{"formula": "1T-VS₂", "case": "Fe incorporated on the vanadium sublattice (Fe_V), with 11.1% iron", "xc": "r2SCAN-L", "remark": "doubtful", "density of states within about 0.4 eV of the Fermi level [states/eV per atom]": 0.402, "spin polarisation near the Fermi level [%]": 61.30, "net spin moment of the cell [μB]": 5.998, "largest spin moment on one atom [μB]": 1.148}
{"formula": "Ru₂TaHf₃", "sg": "P4/mmm, #123", "case": "neutral vacant Hf site (VHf) (8-fold site), calculated in a cell of 24 atoms", "xc": "vdW-DF2", "density of states within about 0.4 eV of the Fermi level [states/eV per atom]": 0.759}
{"formula": "BiPd₇As₂", "sg": "Fmmm, #69", "case": "Ag incorporated on the Pd sublattice (AgPd) (4-fold site), 1 of 21 replaced", "xc": "r2SCAN", "remark": "doubtful: the cells may differ in a second way, such as a distortion that only some of them made, so their differences needn't come from the stated change", "density of states within about 0.4 eV of the Fermi level [states/eV per atom]": 0.486}
{"formula": "Cu₆Ag", "sg": "I4/mmm, #139", "xc": "r2SCAN+SOC", "density of states within about 0.4 eV of the Fermi level [states/eV per atom]": 0.282}